Computed values

compound; symmetry; functional; remark; result
YCd2BiO6; R3; r²SCAN; -; directional harmonic mean hole mass ⟨1/mh*⟩⁻¹ 3.446 m₀
SrSc2HfO6; P-3m1; r²SCAN; doubtful; directional harmonic mean hole mass ⟨1/mh*⟩⁻¹ 1.821 m₀
BaSrB2S5; P1; TASK; -; directional harmonic mean hole mass ⟨1/mh*⟩⁻¹ 1.213 m₀
Sr2PtH4; I4/mmm; BEEF-vdW; -; "directional harmonic mean hole mass ⟨1/mh*⟩⁻¹ 0.575 m₀; G_Hill 21.29 GPa; Young's modulus (Voigt–Reuss–Hill average) 53.82 GPa; C11 80.17 GPa; C12 12.73 GPa"